Computed values

Formula  System  Theory  Remark  Result
low-cristobalite SiO₂(101) with 4.9 single silanol groups per square nanometre  reaction O-SiMe3* + MgCp2 → O-Mg(C5H5)* + Si(C5H5)Me3 (inhibitor's displacement; following O-H* + SiMe3(NMe2) → O-SiMe3* + HNMe2; the grafted Si is bonded to one O of the surface), periodic surface cell, 1.63 nm²  r²SCAN+rVV10  not checked against measurements  E_a (relative to the adsorbed state) 2.37 eV; E_TS relative to separated reactants 1.50 eV; reverse barrier height with respect to the products in their adsorbed state 1.73 eV; overall barrier height, largest energy difference between any state and a later, higher one, counting desorption 2.37 eV
Si(100)-(2×1) slab fully F-capped at the dimers, one F per dimer atom  etch step F2(g) → F (on a further Si) + F (on its neighbour Si and the site's own Ge), with the surface's Si-Ge (the named bond) parted (the first reaction of F2 near the Ge-Si back bond of (*Si)2(*SiF)GeF; Ge in place of the reacting Si atom), 1.18 nm^2 surface supercell  RPBE//r²SCAN+rVV10  r2SCAN+rVV10 missed its lab check on barriers; another bond may react more easily  activation energy E_a, referenced to the adsorbed state 0.11 eV; transition state energy with respect to the separated reactants 0.36 eV; E_b,rev 5.00 eV; highest overall barrier between any state and a later state on the energy profile 0.36 eV